Computed values

crystal, space group, case, experimental value, functional, remark, E_f [eV per atom]
ReTe4W, -, atomically thin sheet, -, DFT (LDA), doubtful: it includes the strain energy of another functional's geometry, 0.13
B2NAs, P-4m2, -, -, MACE-MPA-0 (machine-learned potential), doubtful: it relaxed to a cell whose proportions differ from the given one's by over 8%, 0.05
InTe, P63/mmc, -, "InTe (I4/mcm): formation enthalpy -17.2 kcal/mol, or -0.373 eV/atom (298 K)", DFT (LDA), doubtful: it includes the strain energy of another functional's geometry, -0.27
ordered Mg0.4Cd0.6O, Imm2, -, -, DFT (PBE), doubtful: it includes the strain energy of another functional's geometry, -1.58
Au2PSbSi, Amm2, -, -, SevenNet-0 (machine-learned potential), -, 0.09
SeTeW, -, atomically thin sheet, -, PET-OMat-S (machine-learned potential), -, -0.24
N2VW, P4/mmm, -, -, DFT (LDA), doubtful: it includes the strain energy of another functional's geometry, -0.78
ordered In0.5Ga0.5As, Cm, "Cm chemical order, 61% hetero-pairs", -, DFT (PBE), -, -0.28
FeNi4Pt3, I4/mmm, -, -, DFT (PBEsol), -, -0.11
Hf2Nb2C3N, R3m, -, -, PET-MAD-S 1.6 (machine-learned potential), -, -1.11
Cl6K2W, Fm-3m, -, "formation enthalpy -1359 kJ/mol (298 K, combustion calorimetry)", PET-OMAD-S (machine-learned potential), -, -1.36
AlC2CdZr4, P-6m2, -, -, DFT (PBE), -, -0.66
Al2CoMn, P4/mmm, -, -, DFT (PBEsol), -, -0.40
OSn, F-43m, -, OSn (P4/nmm): formation enthalpy -1.455 eV/atom (298 K), DFT (LDA), -, -1.02
CoGe, P63/mmc, -, -, SevenNet-l3i5 (machine-learned potential), -, 0.27
Au3NbS2Te2, Cmm2, -, -, DFT (PBEsol), -, -0.08